{"compound": "CrSi2-type tantalum digermanide", "system": "(0001) slab, film thickness 6.7 Å", "method": "GGA-PBE", "remark": "doubtful: it includes the strain energy of another functional's geometry", "surface formation energy [J/m^2]": 1.77}
{"compound": "Li₄AlTaO₆", "space_group": "Amm2, No. 38", "method": "GGA-PBEsol", "lattice constant a [Å]": 3.965, "b [Å]": 10.33, "c-axis length [Å]": 6.177, "ρ_calc [g/cm³]": 4.356, "mean NN distance [Å]": 1.871, "minimum distance between any two atoms [Å]": 1.740}
{"compound": "magnesium silicon nitride (MgSiN₂)", "space_group": "P3m1, No. 156", "system": "(112̄0) slab, film thickness 4.7 Å", "method": "LDA", "CBM depth below vacuum [eV]": 4.02}
{"compound": "WC-type molybdenum monocarbide", "system": "(112̄0) slab, film thickness 5.8 Å", "method": "GGA-PBE", "calculated E_g [eV]": 0.00, "experiment": "bulk MoC (phase not stated): band gap 0 eV (a metal, no gap)"}
{"compound": "lithium hafnate (Li₂HfO₃)", "space_group": "C2/m, No. 12", "system": "(100) slab, film thickness 18.7 Å", "method": "MACE-MPA-0 (machine-learned potential)", "surface formation energy [J/m^2]": 0.56}
{"compound": "CdHg₃I₃Br₅", "space_group": "Pmm2, No. 25", "system": "neutral Cd_{Hg} (next to 2 Br and 2 I), supercell of 24 atoms", "method": "HSE06@PBE", "calculated largest energy gap near the Fermi level [eV]": 2.261, "calculated gap between the highest occupied and lowest unoccupied levels [eV]": 2.261}
{"compound": "cinnabar-type mercury telluride", "system": "(101̄0) slab, film thickness 9.6 Å", "method": "r²SCAN", "CBM depth below vacuum [eV]": 4.11, "experiment": "HgTe (F-43m): electron affinity 5.5 eV"}
{"compound": "CdHgZnTe₃", "space_group": "Imm2, No. 44", "method": "GGA-PBE", "bulk modulus B_0 [GPa]": 37}